DFT results

At the r2SCAN+rVV10 with HSE06 band edges level, Al on Sb's site in Sb2Se3 in C2/m (site 4i at 0.3 0 0.86, in the growth that favours it most) (remark: further charges may be stable) shows an energy of formation for net charge 0 with the electron chemical potential at the VBM of -0.01 eV.
At the r2SCAN with HSE06 band edges level, a Ta vacancy (V(Ta)) in wolframite-type scandium tantalate in P2/c (at the chemical potential limit most favorable to the defect) (remark: further charges may be stable) shows an energy of formation for net charge 0 with the electron chemical potential at the VBM of 7.61 eV, an energy of formation for net charge -1 with the electron chemical potential at the VBM of 9.78 eV, an energy of formation for net charge -2 with the electron chemical potential at the VBM of 12.19 eV, an energy of formation for net charge -3 with the electron chemical potential at the VBM of 15.03 eV, an energy of formation for net charge -4 with the electron chemical potential at the VBM of 17.43 eV and an energy of formation for net charge -5 with the electron chemical potential at the VBM of 19.93 eV.
At the r2SCAN with HSE06 band edges level, a Ti self-interstitial (Ti(i)) in lithium niobate-type magnesium titanate (at the chemical potential limit most favorable to the defect) (remark: further charges may be stable) shows an energy of formation for net charge +4 with the electron chemical potential at the VBM of -12.41 eV, an energy of formation for net charge +3 with the electron chemical potential at the VBM of -9.46 eV and an energy of formation for net charge +2 with the electron chemical potential at the VBM of -5.89 eV.
According to r2SCAN with HSE06 band edges, Si on Sb's site in LaPdSbO6 in P312 (in equilibrium with the phases into which the crystal would decompose) (remark: further charges may be stable) has an energy of formation for net charge 0 with the electron chemical potential at the VBM of 2.37 eV and an energy of formation for net charge -1 with the electron chemical potential at the VBM of 3.61 eV.
At the r2SCAN with HSE06 band edges level, a Sr vacancy (V(Sr)) in BaSr2GaO4F in I4/mcm (at the chemical potential limit most favorable to the defect) (remark: further charges may be stable) shows an energy of formation for net charge +1 with the electron chemical potential at the VBM of 3.69 eV, an energy of formation for net charge -1 with the electron chemical potential at the VBM of 4.01 eV and an energy of formation for net charge -2 with the electron chemical potential at the VBM of 5.63 eV.
According to r2SCAN+rVV10 with HSE06 band edges, B replacing Ge (B(Ge)) in Sr2AlGeP in P21/m (at the chemical potential limit most favorable to the defect) has an energy of formation for net charge +1 with the electron chemical potential at the VBM of 2.87 eV, an energy of formation for net charge 0 with the electron chemical potential at the VBM of 2.65 eV and an energy of formation for net charge -1 with the electron chemical potential at the VBM of 3.03 eV.
At the r2SCAN with HSE06 band edges level, Si vacancy in Fe3Al2Si3 in P-1 (site 2i at 0.28 0.04 0.53, in the growth that favours it most) (remark: further charges may be stable) shows an energy of formation for net charge -4 with the electron chemical potential at the VBM of 2.97 eV.
According to r2SCAN with HSE06 band edges, N replacing O (N(O)) in strontium indate in Pnma (4c site (0.29, 0.25, 0.83), most favorable growth conditions for this defect) (remark: further charges may be stable) has an energy of formation for net charge +3 with the electron chemical potential at the VBM of 0.02 eV, an energy of formation for net charge 0 with the electron chemical potential at the VBM of 2.68 eV and an energy of formation for net charge -1 with the electron chemical potential at the VBM of 4.60 eV.